{"compound": "thermal ALD of Ru on Ru(10-11) from Ru(tmm)(CO)3, then O2", "system": "doses: 10 Pa for 2 s then 100 Pa for 10 s, with 5 s purges, tmm: trimethylenemethane", "method": "a mean-field microkinetic model on rev-vdW-DF2 (worse than guessing on published processes)", "remark": "this model missed its lab check; the model has no sink for the precursor's carbon, so any that stays limits growth; saturation is unsure, as dense layers rebuild the surface; rests on which adsorbates are assumed to crowd each other; the precursor may go on decomposing, so the real window may end far lower; the film may be impure", "onset temperature of the ALD window in a scan from 50 to 400 °C [°C]": 100}